Relaxed structures from a DFT study of MoO2(acac)2 adsorbed on Mo(110) precovered with 1.1 acac per nm²

They can include metastable forms and reference structures, such as a clean host or a free molecule. Learned potentials proposed many of the starting structures, and made any amorphous part.

A slab (C10H14Mo100O4), relaxed in rev-vdW-DF2 with the first 50 atoms held:
128
Lattice="13.6343 0 0 -4.5448 12.8545 0 0 0 27.5" pbc="T T F"
Mo 0 0 6
Mo 2.727 0 6
Mo 5.454 0 6
Mo 8.181 0 6
Mo 10.907 0 6
Mo -0.909 2.571 6
Mo 1.818 2.571 6
Mo 4.545 2.571 6
Mo 7.272 2.571 6
Mo 9.998 2.571 6
Mo -1.818 5.142 6
Mo 0.909 5.142 6
Mo 3.636 5.142 6
Mo 6.363 5.142 6
Mo 9.089 5.142 6
Mo -2.727 7.713 6
Mo 0 7.713 6
Mo 2.727 7.713 6
Mo 5.454 7.713 6
Mo 8.181 7.713 6
Mo -3.636 10.284 6
Mo -0.909 10.284 6
Mo 1.818 10.284 6
Mo 4.545 10.284 6
Mo 7.272 10.284 6
Mo 0.909 1.286 8.226
Mo 3.636 1.286 8.226
Mo 6.363 1.286 8.226
Mo 9.089 1.286 8.226
Mo 11.816 1.286 8.226
Mo 0 3.856 8.226
Mo 2.727 3.856 8.226
Mo 5.454 3.856 8.226
Mo 8.181 3.856 8.226
Mo 10.907 3.856 8.226
Mo -0.909 6.427 8.226
Mo 1.818 6.427 8.226
Mo 4.545 6.427 8.226
Mo 7.272 6.427 8.226
Mo 9.999 6.427 8.226
Mo -1.818 8.998 8.226
Mo 0.909 8.998 8.226
Mo 3.636 8.998 8.226
Mo 6.363 8.998 8.226
Mo 9.089 8.998 8.226
Mo -2.727 11.569 8.226
Mo 0 11.569 8.226
Mo 2.727 11.569 8.226
Mo 5.454 11.569 8.226
Mo 8.181 11.569 8.226
Mo -0.9 2.562 10.437
Mo 1.835 2.594 10.412
Mo 4.557 2.583 10.44
Mo 10.007 2.592 10.416
Mo 9.103 5.146 10.427
Mo 0.905 5.152 10.443
Mo 3.642 5.154 10.443
Mo 0.009 7.713 10.448
Mo 1.827 10.276 10.433
Mo 7.255 10.283 10.439
Mo 9.972 10.273 10.449
Mo 8.155 0.004 10.5
Mo 7.269 2.556 10.508
Mo -1.813 5.148 10.451
Mo 6.381 5.129 10.484
Mo -2.722 7.714 10.453
Mo 2.731 7.715 10.453
Mo 5.453 7.713 10.458
Mo 8.169 7.706 10.461
Mo -0.912 10.287 10.458
Mo 4.537 10.291 10.467
Mo -4.532 12.835 10.492
Mo -1.834 12.848 10.499
Mo 0.892 12.84 10.47
Mo 6.363 12.847 10.459
Mo 2.734 3.882 12.549
Mo 11.776 1.325 12.585
Mo -0.005 3.874 12.578
Mo 5.375 3.85 12.629
Mo 10.921 3.881 12.566
Mo -0.906 6.428 12.599
Mo 1.82 6.436 12.588
Mo 4.561 6.442 12.593
Mo 7.252 6.433 12.604
Mo 9.98 6.403 12.575
Mo -1.833 8.938 12.572
Mo 0.921 9.008 12.577
Mo 3.637 9.017 12.593
Mo 6.372 9.009 12.594
Mo 9.076 8.973 12.558
Mo 0.008 11.474 12.608
Mo 5.526 11.536 12.604
Mo 3.572 1.284 12.662
Mo 6.267 1.266 12.69
Mo 9.216 1.309 12.673
Mo 0.873 1.411 12.663
Mo 8.218 3.847 12.705
Mo -2.725 11.426 12.715
Mo 2.76 11.591 12.668
Mo 8.19 11.612 12.684
O 6.144 2.763 14.242
O -1.271 11.851 14.227
O 7.229 0.222 14.256
O -4.031 12.052 14.255
C 3.344 0.331 14.694
C 0.708 0.532 14.681
C 8.422 0.836 14.696
C 7.386 3.277 14.694
C 2.07 1.027 14.784
C 8.454 2.286 14.799
H 12.305 0.789 15.334
H 2.132 1.959 15.354
H 9.316 2.641 15.372
H 4.791 11.843 15.364
H 5.28 0.037 15.607
H 6.511 5.05 15.557
C 9.151 0.014 15.73
C -0.306 0.975 15.705
C 4.314 0.505 15.838
C 7.226 4.26 15.831
H -0.208 2.048 15.917
H 10.116 0.469 15.988
H 4.494 1.573 16.027
H 8.189 4.734 16.068
H 13.46 0.406 16.645
H 3.995 12.793 16.649
H 6.854 3.746 16.737
H 3.902 0.046 16.754

A slab (C10H14Mo100O4), relaxed in rev-vdW-DF2 with the first 50 atoms held:
128
Lattice="13.6343 0 0 -4.5448 12.8545 0 0 0 27.5" pbc="T T F"
Mo 0 0 6
Mo 2.727 0 6
Mo 5.454 0 6
Mo 8.181 0 6
Mo 10.907 0 6
Mo -0.909 2.571 6
Mo 1.818 2.571 6
Mo 4.545 2.571 6
Mo 7.272 2.571 6
Mo 9.998 2.571 6
Mo -1.818 5.142 6
Mo 0.909 5.142 6
Mo 3.636 5.142 6
Mo 6.363 5.142 6
Mo 9.089 5.142 6
Mo -2.727 7.713 6
Mo 0 7.713 6
Mo 2.727 7.713 6
Mo 5.454 7.713 6
Mo 8.181 7.713 6
Mo -3.636 10.284 6
Mo -0.909 10.284 6
Mo 1.818 10.284 6
Mo 4.545 10.284 6
Mo 7.272 10.284 6
Mo 0.909 1.286 8.226
Mo 3.636 1.286 8.226
Mo 6.363 1.286 8.226
Mo 9.089 1.286 8.226
Mo 11.816 1.286 8.226
Mo 0 3.856 8.226
Mo 2.727 3.856 8.226
Mo 5.454 3.856 8.226
Mo 8.181 3.856 8.226
Mo 10.907 3.856 8.226
Mo -0.909 6.427 8.226
Mo 1.818 6.427 8.226
Mo 4.545 6.427 8.226
Mo 7.272 6.427 8.226
Mo 9.999 6.427 8.226
Mo -1.818 8.998 8.226
Mo 0.909 8.998 8.226
Mo 3.636 8.998 8.226
Mo 6.363 8.998 8.226
Mo 9.089 8.998 8.226
Mo -2.727 11.569 8.226
Mo 0 11.569 8.226
Mo 2.727 11.569 8.226
Mo 5.454 11.569 8.226
Mo 8.181 11.569 8.226
Mo 2.722 0.005 10.444
Mo 1.831 2.599 10.415
Mo 4.567 2.567 10.449
Mo 10.019 2.592 10.433
Mo 0.924 5.147 10.433
Mo 9.103 5.147 10.42
Mo 3.647 5.152 10.444
Mo 1.818 10.264 10.447
Mo 7.279 10.269 10.442
Mo 0.914 12.827 10.438
Mo 6.358 12.83 10.438
Mo 13.617 0.003 10.493
Mo -0.9 2.556 10.498
Mo 7.268 2.556 10.489
Mo -1.792 5.134 10.479
Mo 6.38 5.129 10.479
Mo -0.002 7.708 10.466
Mo 2.728 7.712 10.458
Mo 5.457 7.71 10.459
Mo 8.179 7.707 10.454
Mo 10.905 7.71 10.456
Mo -0.911 10.277 10.454
Mo 4.537 10.28 10.467
Mo 9.99 10.286 10.469
Mo 3.615 12.852 10.476
Mo 9.175 1.25 12.603
Mo 3.634 1.25 12.556
Mo 2.76 3.861 12.554
Mo 5.397 3.874 12.626
Mo 10.847 3.887 12.607
Mo 1.816 6.42 12.577
Mo 4.555 6.44 12.593
Mo 7.276 6.438 12.591
Mo 9.996 6.429 12.576
Mo -0.908 6.452 12.598
Mo -1.816 8.985 12.606
Mo 0.934 9.008 12.588
Mo 3.635 8.994 12.605
Mo 6.386 8.997 12.593
Mo 9.094 9.008 12.601
Mo -2.687 11.518 12.606
Mo -0.006 11.544 12.562
Mo 5.491 11.498 12.566
Mo 6.263 1.249 12.72
Mo 1.029 1.303 12.653
Mo 11.716 1.251 12.714
Mo 0.052 3.84 12.699
Mo 8.232 3.828 12.703
Mo 2.756 11.572 12.668
Mo 8.231 11.587 12.681
O 6.293 2.792 14.191
O 11.658 2.796 14.214
O 7.255 0.186 14.268
O 12.668 0.216 14.286
C 0.254 0.817 14.68
C 8.472 0.764 14.68
C 7.535 3.234 14.721
C -0.733 3.278 14.703
C 8.552 2.196 14.815
C 0.311 2.265 14.8
H 4.847 11.723 15.189
H 9.461 2.52 15.333
H -3.388 11.803 15.302
H 1.185 2.6 15.367
H 6.714 5.029 15.589
H -1.59 5.059 15.567
C 4.727 12.741 15.611
C -3.523 12.836 15.675
H 10.271 0.304 15.79
C -0.894 4.253 15.844
H 2.014 0.408 15.869
C 7.386 4.203 15.867
H 8.364 4.629 16.131
H 0.074 4.709 16.098
H 4.201 12.631 16.578
H -4.08 12.774 16.629
H -1.286 3.739 16.743
H 6.971 3.694 16.757

A slab (C10H14Mo100O4), relaxed in rev-vdW-DF2 with the first 50 atoms held:
128
Lattice="13.6343 0 0 -4.5448 12.8545 0 0 0 27.5" pbc="T T F"
Mo 0 0 6
Mo 2.727 0 6
Mo 5.454 0 6
Mo 8.181 0 6
Mo 10.907 0 6
Mo -0.909 2.571 6
Mo 1.818 2.571 6
Mo 4.545 2.571 6
Mo 7.272 2.571 6
Mo 9.998 2.571 6
Mo -1.818 5.142 6
Mo 0.909 5.142 6
Mo 3.636 5.142 6
Mo 6.363 5.142 6
Mo 9.089 5.142 6
Mo -2.727 7.713 6
Mo 0 7.713 6
Mo 2.727 7.713 6
Mo 5.454 7.713 6
Mo 8.181 7.713 6
Mo -3.636 10.284 6
Mo -0.909 10.284 6
Mo 1.818 10.284 6
Mo 4.545 10.284 6
Mo 7.272 10.284 6
Mo 0.909 1.286 8.226
Mo 3.636 1.286 8.226
Mo 6.363 1.286 8.226
Mo 9.089 1.286 8.226
Mo 11.816 1.286 8.226
Mo 0 3.856 8.226
Mo 2.727 3.856 8.226
Mo 5.454 3.856 8.226
Mo 8.181 3.856 8.226
Mo 10.907 3.856 8.226
Mo -0.909 6.427 8.226
Mo 1.818 6.427 8.226
Mo 4.545 6.427 8.226
Mo 7.272 6.427 8.226
Mo 9.999 6.427 8.226
Mo -1.818 8.998 8.226
Mo 0.909 8.998 8.226
Mo 3.636 8.998 8.226
Mo 6.363 8.998 8.226
Mo 9.089 8.998 8.226
Mo -2.727 11.569 8.226
Mo 0 11.569 8.226
Mo 2.727 11.569 8.226
Mo 5.454 11.569 8.226
Mo 8.181 11.569 8.226
Mo 9.098 5.133 10.437
Mo -1.8 5.165 10.412
Mo 0.921 5.153 10.441
Mo 6.371 5.163 10.416
Mo -2.731 7.723 10.444
Mo 0.006 7.725 10.443
Mo 5.467 7.717 10.427
Mo -3.627 10.284 10.448
Mo -1.809 12.847 10.433
Mo 6.336 12.844 10.448
Mo 3.62 12.853 10.439
Mo 5.446 0.007 10.467
Mo 13.63 0.004 10.458
Mo 1.801 2.557 10.47
Mo 4.519 2.574 10.5
Mo 7.272 2.564 10.459
Mo 10.011 2.552 10.491
Mo 12.709 2.565 10.498
Mo 3.633 5.127 10.508
Mo 2.745 7.7 10.485
Mo 8.185 7.719 10.451
Mo -0.905 10.286 10.453
Mo 1.817 10.283 10.458
Mo 4.534 10.276 10.46
Mo 7.276 10.285 10.453
Mo -0.901 6.453 12.549
Mo 0.918 1.193 12.605
Mo 6.434 1.252 12.605
Mo 8.141 3.896 12.586
Mo 1.739 6.423 12.629
Mo 9.994 6.447 12.577
Mo 7.284 6.451 12.566
Mo -1.816 9.007 12.588
Mo 0.926 9.013 12.593
Mo 3.617 9.003 12.604
Mo 6.345 8.974 12.575
Mo 9.092 8.999 12.599
Mo 5.441 11.544 12.558
Mo 8.165 11.511 12.573
Mo -2.715 11.579 12.577
Mo 0.001 11.587 12.593
Mo 2.736 11.579 12.594
Mo 11.818 1.145 12.716
Mo 3.669 1.307 12.667
Mo 9.099 1.327 12.682
Mo 2.63 3.835 12.692
Mo -0.066 3.858 12.665
Mo 5.58 3.877 12.67
Mo 10.869 3.982 12.659
Mo 4.585 6.416 12.708
O -0.363 1.591 14.22
O 2.522 5.337 14.238
O 10.508 1.766 14.257
O 3.586 2.787 14.259
C -0.304 2.922 14.7
C 10.694 3.103 14.678
C 4.785 3.394 14.694
C 3.765 5.842 14.699
C 12.051 3.605 14.793
C 4.825 4.842 14.804
H 5.693 1.538 15.348
H 8.647 3.355 15.303
H -1.531 4.539 15.36
H 5.69 5.19 15.377
H 1.637 2.644 15.608
H 2.898 7.617 15.566
C 5.513 2.562 15.721
C 9.665 3.546 15.688
C 0.666 3.099 15.843
C 3.609 6.822 15.838
H 9.755 4.62 15.9
H 6.481 3.011 15.981
H 0.831 4.168 16.039
H 4.574 7.29 16.077
H 4.903 2.482 16.64
H 9.783 2.978 16.63
H 3.233 6.308 16.743
H 0.261 2.629 16.758

A slab (C10H14Mo100O4), relaxed in rev-vdW-DF2 with the first 50 atoms held:
128
Lattice="13.6343 0 0 -4.5448 12.8545 0 0 0 27.5" pbc="T T F"
Mo 0 0 6
Mo 2.727 0 6
Mo 5.454 0 6
Mo 8.181 0 6
Mo 10.907 0 6
Mo -0.909 2.571 6
Mo 1.818 2.571 6
Mo 4.545 2.571 6
Mo 7.272 2.571 6
Mo 9.998 2.571 6
Mo -1.818 5.142 6
Mo 0.909 5.142 6
Mo 3.636 5.142 6
Mo 6.363 5.142 6
Mo 9.089 5.142 6
Mo -2.727 7.713 6
Mo 0 7.713 6
Mo 2.727 7.713 6
Mo 5.454 7.713 6
Mo 8.181 7.713 6
Mo -3.636 10.284 6
Mo -0.909 10.284 6
Mo 1.818 10.284 6
Mo 4.545 10.284 6
Mo 7.272 10.284 6
Mo 0.909 1.286 8.226
Mo 3.636 1.286 8.226
Mo 6.363 1.286 8.226
Mo 9.089 1.286 8.226
Mo 11.816 1.286 8.226
Mo 0 3.856 8.226
Mo 2.727 3.856 8.226
Mo 5.454 3.856 8.226
Mo 8.181 3.856 8.226
Mo 10.907 3.856 8.226
Mo -0.909 6.427 8.226
Mo 1.818 6.427 8.226
Mo 4.545 6.427 8.226
Mo 7.272 6.427 8.226
Mo 9.999 6.427 8.226
Mo -1.818 8.998 8.226
Mo 0.909 8.998 8.226
Mo 3.636 8.998 8.226
Mo 6.363 8.998 8.226
Mo 9.089 8.998 8.226
Mo -2.727 11.569 8.226
Mo 0 11.569 8.226
Mo 2.727 11.569 8.226
Mo 5.454 11.569 8.226
Mo 8.181 11.569 8.226
Mo 2.721 0.005 10.444
Mo 1.83 2.599 10.415
Mo 4.567 2.567 10.449
Mo 10.019 2.592 10.434
Mo 0.924 5.147 10.432
Mo 9.105 5.149 10.417
Mo 3.648 5.151 10.445
Mo 1.819 10.263 10.447
Mo 7.278 10.269 10.442
Mo 0.914 12.826 10.438
Mo 6.358 12.83 10.438
Mo 13.616 0.003 10.493
Mo -0.901 2.556 10.499
Mo 7.268 2.557 10.492
Mo -1.791 5.134 10.479
Mo 6.38 5.13 10.479
Mo -0.002 7.708 10.465
Mo 2.728 7.712 10.458
Mo 5.457 7.71 10.458
Mo 8.179 7.707 10.454
Mo 10.906 7.71 10.456
Mo -0.91 10.277 10.454
Mo 4.537 10.28 10.467
Mo 9.99 10.286 10.469
Mo 3.614 12.852 10.477
Mo 3.63 1.249 12.555
Mo 9.171 1.252 12.603
Mo 2.76 3.86 12.553
Mo 5.397 3.864 12.633
Mo 10.848 3.887 12.609
Mo 1.817 6.419 12.577
Mo 4.556 6.439 12.592
Mo 7.274 6.438 12.591
Mo 9.996 6.428 12.574
Mo -0.908 6.451 12.597
Mo -1.816 8.985 12.606
Mo 0.934 9.007 12.589
Mo 3.634 8.993 12.605
Mo 6.386 8.997 12.592
Mo 9.094 9.007 12.601
Mo -2.688 11.517 12.606
Mo -0.007 11.543 12.562
Mo 5.49 11.498 12.565
Mo 6.258 1.246 12.719
Mo 1.027 1.302 12.652
Mo 11.713 1.25 12.714
Mo 0.052 3.84 12.698
Mo 8.232 3.834 12.695
Mo 2.757 11.569 12.668
Mo 8.23 11.586 12.681
O 6.251 2.775 14.212
O 11.653 2.794 14.217
O 7.256 0.187 14.265
O 12.666 0.215 14.286
C 0.252 0.817 14.679
C 8.465 0.778 14.681
C 7.502 3.238 14.708
C -0.737 3.277 14.702
C 8.531 2.212 14.807
C 0.308 2.264 14.799
H 4.858 11.749 15.197
H 9.435 2.547 15.325
H -3.39 11.803 15.299
H 1.182 2.6 15.365
H 6.673 5.03 15.576
H -1.593 5.057 15.566
C 4.728 12.766 15.614
C -3.524 12.835 15.673
H 10.268 0.34 15.791
C -0.894 4.253 15.843
H 2.014 0.407 15.866
C 7.357 4.213 15.851
H 0.074 4.712 16.091
H 8.334 4.652 16.101
H 4.203 12.656 16.581
H -4.08 12.773 16.628
H -1.28 3.74 16.744
H 6.959 3.705 16.748

A slab (C20H28Mo101O10), relaxed in rev-vdW-DF2 with the first 50 atoms held:
159
Lattice="13.6343 0 0 -4.5448 12.8545 0 0 0 25" pbc="T T F"
Mo 0 0 6
Mo 2.727 0 6
Mo 5.454 0 6
Mo 8.181 0 6
Mo 10.907 0 6
Mo -0.909 2.571 6
Mo 1.818 2.571 6
Mo 4.545 2.571 6
Mo 7.272 2.571 6
Mo 9.998 2.571 6
Mo -1.818 5.142 6
Mo 0.909 5.142 6
Mo 3.636 5.142 6
Mo 6.363 5.142 6
Mo 9.089 5.142 6
Mo -2.727 7.713 6
Mo 0 7.713 6
Mo 2.727 7.713 6
Mo 5.454 7.713 6
Mo 8.181 7.713 6
Mo -3.636 10.284 6
Mo -0.909 10.284 6
Mo 1.818 10.284 6
Mo 4.545 10.284 6
Mo 7.272 10.284 6
Mo 0.909 1.286 8.226
Mo 3.636 1.286 8.226
Mo 6.363 1.286 8.226
Mo 9.089 1.286 8.226
Mo 11.816 1.286 8.226
Mo 0 3.856 8.226
Mo 2.727 3.856 8.226
Mo 5.454 3.856 8.226
Mo 8.181 3.856 8.226
Mo 10.907 3.856 8.226
Mo -0.909 6.427 8.226
Mo 1.818 6.427 8.226
Mo 4.545 6.427 8.226
Mo 7.272 6.427 8.226
Mo 9.999 6.427 8.226
Mo -1.818 8.998 8.226
Mo 0.909 8.998 8.226
Mo 3.636 8.998 8.226
Mo 6.363 8.998 8.226
Mo 9.089 8.998 8.226
Mo -2.727 11.569 8.226
Mo 0 11.569 8.226
Mo 2.727 11.569 8.226
Mo 5.454 11.569 8.226
Mo 8.181 11.569 8.226
Mo -0.91 2.58 10.449
Mo 1.838 2.56 10.434
Mo 4.556 2.589 10.437
Mo 7.253 2.568 10.439
Mo 9.982 2.565 10.45
Mo -2.707 7.728 10.407
Mo 0.019 7.725 10.431
Mo 5.458 7.736 10.424
Mo 8.196 7.681 10.421
Mo 4.545 10.303 10.415
Mo 7.258 10.273 10.421
Mo 9.988 10.265 10.422
Mo 2.715 0.009 10.473
Mo 5.442 0.006 10.462
Mo 10.904 0.011 10.466
Mo 0.894 5.135 10.461
Mo 6.365 5.137 10.46
Mo 9.106 5.12 10.492
Mo 11.803 5.14 10.495
Mo 3.612 5.15 10.501
Mo 2.725 7.708 10.51
Mo -0.91 10.314 10.459
Mo 1.831 10.28 10.484
Mo -4.53 12.844 10.48
Mo 3.624 12.84 10.465
Mo 8.992 1.323 12.539
Mo -1.725 8.946 12.524
Mo 6.363 9.013 12.507
Mo 8.167 11.531 12.543
Mo 6.332 1.29 12.599
Mo -0.004 3.784 12.59
Mo 5.525 3.827 12.591
Mo 2.767 3.896 12.633
Mo 7.244 6.459 12.593
Mo 0.851 8.988 12.638
Mo 9.133 8.991 12.626
Mo -0.002 11.567 12.648
Mo 2.731 11.585 12.609
Mo 3.623 1.317 12.656
Mo 11.777 1.278 12.683
Mo 0.864 1.352 12.686
Mo 10.901 3.692 12.742
Mo 8.189 3.92 12.687
Mo -0.952 6.405 12.674
Mo 1.73 6.404 12.7
Mo 4.678 6.458 12.669
Mo 9.959 6.561 12.662
Mo 3.678 9.017 12.706
Mo 5.431 11.598 12.664
Mo -2.685 11.499 12.753
O 9.444 10.588 13.921
O 6.914 12.512 13.913
O -1.272 4.151 14.223
O 9.598 4.282 14.31
O 2.68 5.357 14.278
O 1.593 7.906 14.262
C -1.44 12.302 14.613
C 2.715 0.927 14.681
O 1.283 1.103 14.668
C -1.215 5.485 14.698
C 9.771 5.643 14.668
C 3.875 5.981 14.691
C 2.842 8.428 14.689
H -0.313 12.194 14.681
C 11.13 6.167 14.764
C 3.91 7.433 14.786
Mo 8.949 12.418 14.825
H 4.867 4.163 15.337
H -2.461 7.101 15.333
H 7.739 5.88 15.355
H 4.779 7.785 15.351
H 0.697 5.173 15.648
H -0.409 10.004 15.62
H 1.982 10.2 15.562
C -2.034 11.435 15.601
C 4.638 5.175 15.713
C 8.766 6.096 15.702
C 2.694 9.405 15.832
H 4.35 1.614 15.929
C 3.251 1.659 15.9
H 2.948 2.716 15.867
C -0.264 5.662 15.857
H 8.845 7.177 15.885
O 12.692 1.051 15.996
H 5.584 5.666 15.973
H -0.067 6.73 16.028
O 7.818 11.105 15.96
H 3.658 9.884 16.053
O -3.2 11.678 16.08
H 10.632 2.841 16.194
C -1.293 10.28 16.21
H -1.963 9.414 16.308
H 4.032 5.065 16.634
H 6.006 9.429 16.625
C 11.601 1.011 16.682
H 8.924 5.554 16.655
H 2.334 8.892 16.745
C 6.843 11.391 16.75
H 2.844 1.214 16.828
H -0.695 5.229 16.78
C 11.06 2.35 17.087
C 6.396 12.683 17.052
H -0.976 10.568 17.227
H 11.88 2.99 17.442
C 6.205 10.191 17.394
H 5.519 12.776 17.69
H 10.281 2.269 17.854
H 5.279 10.442 17.924
H 6.916 9.748 18.11

A slab (C20H28Mo101O10), relaxed in rev-vdW-DF2 with the first 50 atoms held:
159
Lattice="13.6343 0 0 -4.5448 12.8545 0 0 0 25" pbc="T T F"
Mo 0 0 6
Mo 2.727 0 6
Mo 5.454 0 6
Mo 8.181 0 6
Mo 10.907 0 6
Mo -0.909 2.571 6
Mo 1.818 2.571 6
Mo 4.545 2.571 6
Mo 7.272 2.571 6
Mo 9.998 2.571 6
Mo -1.818 5.142 6
Mo 0.909 5.142 6
Mo 3.636 5.142 6
Mo 6.363 5.142 6
Mo 9.089 5.142 6
Mo -2.727 7.713 6
Mo 0 7.713 6
Mo 2.727 7.713 6
Mo 5.454 7.713 6
Mo 8.181 7.713 6
Mo -3.636 10.284 6
Mo -0.909 10.284 6
Mo 1.818 10.284 6
Mo 4.545 10.284 6
Mo 7.272 10.284 6
Mo 0.909 1.286 8.226
Mo 3.636 1.286 8.226
Mo 6.363 1.286 8.226
Mo 9.089 1.286 8.226
Mo 11.816 1.286 8.226
Mo 0 3.856 8.226
Mo 2.727 3.856 8.226
Mo 5.454 3.856 8.226
Mo 8.181 3.856 8.226
Mo 10.907 3.856 8.226
Mo -0.909 6.427 8.226
Mo 1.818 6.427 8.226
Mo 4.545 6.427 8.226
Mo 7.272 6.427 8.226
Mo 9.999 6.427 8.226
Mo -1.818 8.998 8.226
Mo 0.909 8.998 8.226
Mo 3.636 8.998 8.226
Mo 6.363 8.998 8.226
Mo 9.089 8.998 8.226
Mo -2.727 11.569 8.226
Mo 0 11.569 8.226
Mo 2.727 11.569 8.226
Mo 5.454 11.569 8.226
Mo 8.181 11.569 8.226
Mo 1.835 2.55 10.437
Mo 4.552 2.584 10.44
Mo 7.267 2.554 10.435
Mo 0.904 5.122 10.445
Mo -2.702 7.724 10.406
Mo 0.031 7.727 10.43
Mo 5.475 7.736 10.427
Mo 8.211 7.685 10.448
Mo 4.546 10.302 10.415
Mo 7.257 10.275 10.423
Mo 9.979 10.264 10.432
Mo 2.709 0.005 10.476
Mo 5.442 0 10.463
Mo 10.903 0.009 10.476
Mo 9.985 2.563 10.453
Mo 12.714 2.577 10.462
Mo 6.365 5.146 10.465
Mo 9.092 5.141 10.494
Mo 3.613 5.151 10.486
Mo 11.808 5.154 10.472
Mo 2.726 7.709 10.508
Mo -0.913 10.314 10.457
Mo 1.833 10.28 10.483
Mo -4.539 12.848 10.49
Mo 3.628 12.836 10.465
Mo 5.448 3.796 12.55
Mo -1.748 8.936 12.512
Mo 6.363 9.017 12.507
Mo 6.328 1.259 12.591
Mo 9.008 1.353 12.569
Mo 0.018 3.806 12.56
Mo 8.159 3.819 12.645
Mo 2.757 3.892 12.643
Mo -0.932 6.365 12.611
Mo 0.838 8.975 12.637
Mo 9.122 9.02 12.624
Mo 8.159 11.543 12.557
Mo -0.007 11.55 12.648
Mo 2.735 11.586 12.61
Mo 3.611 1.298 12.658
Mo 11.796 1.292 12.723
Mo 0.855 1.353 12.704
Mo 10.867 3.768 12.701
Mo 1.728 6.4 12.687
Mo 7.22 6.399 12.693
Mo 4.662 6.452 12.652
Mo 10.014 6.523 12.7
Mo 3.676 9.014 12.702
Mo 5.436 11.608 12.67
Mo -2.691 11.505 12.755
O 9.44 10.596 13.933
O 6.906 12.524 13.94
O -1.287 4.74 14.056
O 7.767 5.189 14.333
O 2.664 5.353 14.281
O 1.556 7.884 14.268
C 10.13 5.23 14.495
C 11.487 5.803 14.537
C -1.446 12.297 14.604
C 2.712 0.926 14.684
O 1.283 1.102 14.683
H 10.066 4.122 14.739
C 3.863 5.979 14.676
C 8.887 5.983 14.651
C 2.81 8.416 14.676
H -0.315 12.201 14.669
C 3.889 7.43 14.769
Mo 8.951 12.414 14.843
H 4.841 4.149 15.286
H 4.755 7.789 15.333
H -0.522 6.824 15.546
H 7.672 7.455 15.64
H -0.505 9.915 15.606
H 1.945 10.181 15.559
C -2.011 11.457 15.638
C 4.666 5.172 15.665
C -1.556 6.497 15.742
H 5.647 5.63 15.848
C 8.613 6.909 15.812
C 2.667 9.393 15.821
H 4.359 1.606 15.92
C 3.26 1.654 15.9
H 2.959 2.711 15.872
H 9.403 7.662 15.927
H -2.148 7.386 15.993
H 3.629 9.879 16.034
O 7.825 11.074 15.953
O 12.726 1.015 16.078
O -3.186 11.67 16.093
C -1.201 10.39 16.313
H 10.77 2.842 16.521
H 4.119 5.087 16.623
H -1.551 5.815 16.613
H 5.952 9.426 16.563
H 2.319 8.876 16.737
C 11.685 0.949 16.832
H 2.859 1.21 16.831
H 8.524 6.335 16.754
H -1.861 9.637 16.762
C 6.88 11.334 16.787
H -0.604 10.853 17.119
C 6.475 12.617 17.177
C 11.209 2.273 17.358
C 6.228 10.114 17.376
H 12.065 2.856 17.729
H 5.632 12.693 17.862
H 6.956 9.586 18.012
H 5.342 10.359 17.974
H 10.455 2.166 18.146
